DFT results

Calculations on a tantalum-on-niobium substitution in rhombohedral NbZr3Te8 (R-3m, rhombohedral) (1 in 4) with HSE06+D3(BJ) yield a substitution energy of 0.18 eV.
Calculations on an iron-on-silicon substitution in hexagonal Ti5Si3 (pentatitanium trisilicide) (P6_3/mcm, hexagonal) (1 in 12) with MACE-MPA-0 (machine-learned potential) yield a substitution energy of 2.01 eV.
With r²SCAN-L, we obtain for a lithium-on-cobalt substitution in trigonal AlCo2Si2 (P-3m1, trigonal) (1 in 12) (remark: doubtful: it includes the strain energy of another functional's geometry) a substitution energy of 1.30 eV.
With DFT-LDA, we obtain for a lead-on-indium substitution in orthorhombic Ga2InN3 (Pmn2_1, orthorhombic) (1 in 4) (remark: doubtful: it includes the strain energy of another functional's geometry) a substitution energy of 2.22 eV.
With DFT-LDA, we obtain for a bismuth-on-selenium substitution (site 3 of 4) in trigonal In8Te3Se4S (P3m1, trigonal) (1 in 12) (remark: doubtful: it includes the strain energy of another functional's geometry) a substitution energy of 1.68 eV.
Calculations on a zinc-on-indium substitution in cubic In2La6C (Fm-3m, cubic) (1 in 8) with r²SCAN+rVV10 yield a substitution energy of 1.48 eV.
Calculations on a strontium-on-barium substitution (10-fold site) in monoclinic Ba2GeBi2 (C2/m, monoclinic) (1 in 12) with WC (remark: doubtful: it includes the strain energy of another functional's geometry) yield a substitution energy of 0.36 eV.
With PET-OMAD-S (machine-learned potential), we obtain for a tungsten-on-vanadium substitution in L12 Rh3V (1 in 8) a substitution energy of 0.50 eV.
With PBEsol+D3(BJ), we obtain for a magnesium-on-lithium substitution (4-fold site) in monoclinic ordered K0.4Li0.6I (C2/m, monoclinic) (1 in 9) (remark: doubtful: it includes the strain energy of another functional's geometry) a substitution energy of 2.56 eV.
Calculations on a ruthenium-on-iridium substitution in cubic Ir3Cr (Pm-3m, cubic) (1 in 24) with r2SCAN meta-GGA (remark: doubtful: it includes the strain energy of another functional's geometry) yield a substitution energy of 0.40 eV.
Calculations on a nitrogen-on-selenium substitution in clausthalite (lead(II) selenide) (1 in 16) with DFT (PBEsol) yield a substitution energy of 3.59 eV.
Calculations on a gold-on-silicon substitution (site 2 of 2) in 4H-carborundum (1 in 16) with DFT-LDA (remark: doubtful: it includes the strain energy of another functional's geometry) yield a substitution energy of 6.01 eV.
With SG4, we obtain for Zr substituting for Y in CaYRh4Ge4 (P4/mmm) (1 in 4) (remark: doubtful: it includes the strain energy of another functional's geometry) a substitution energy of 1.06 eV.
Calculations on a rubidium-on-potassium substitution in rhombohedral KBrF6 (potassium hexafluorobromate(V)) (R-3m, rhombohedral) (1 in 8) with HSE06 hybrid DFT yield a substitution energy of -0.08 eV.
Calculations on a silicon-on-germanium substitution (site 1 of 2) in tetragonal La8Ge5Bi (I-4, tetragonal) (1 in 10) with r²SCAN+SOC yield a substitution energy of 0.49 eV.
Calculations on an antimony-on-germanium substitution (site 1 of 5) in monoclinic Mo3VGe5Si3 (Pm, monoclinic) (1 in 10) with DFT (PBEsol) yield a substitution energy of 0.46 eV.
Calculations on a rhenium-on-ruthenium substitution in FeSi-type ruthenium monosilicide (1 in 16) with DFT-LDA (remark: doubtful: it includes the strain energy of another functional's geometry) yield a substitution energy of 0.87 eV.
Calculations on a tellurium-on-iodine substitution in monoclinic H6AlO4I (C2/c, monoclinic) (1 in 4) with HSE06 hybrid DFT yield a substitution energy of 2.38 eV.
With DFT-LDA, we obtain for Cr substituting for Fe (site 2 of 2) in FeSi2 (Cmce) (1 in 8) (remark: doubtful: it includes the strain energy of another functional's geometry) a substitution energy of 1.75 eV.
Calculations on a germanium-on-silicon substitution (site 2 of 2) in orthorhombic Pd3CaSi2 (Imm2, orthorhombic) (1 in 12) with MACE-MPA-0 (machine-learned potential) yield a substitution energy of 0.28 eV.
Calculations on a silver-on-aluminum substitution (site 1 of 2) in D022 vanadium trialuminide (1 in 27) with HSE06 hybrid DFT yield a substitution energy of 1.78 eV.
Calculations on a scandium-on-yttrium substitution in hexagonal PtYP (P-6m2, hexagonal) (1 in 12) with r²SCAN+rVV10 (remark: doubtful: it includes the strain energy of another functional's geometry) yield a substitution energy of 0.68 eV.
With DFT (PBEsol), we obtain for an indium-on-mercury substitution in tetragonal HgCuAgGeSe4 (I-4, tetragonal) (1 in 4) a substitution energy of -0.29 eV.
With rVV10, we obtain for Cd substituting for Ga (site 1 of 4) in In4Ga4SSe7 (Cm) (1 in 8) a substitution energy of 0.62 eV.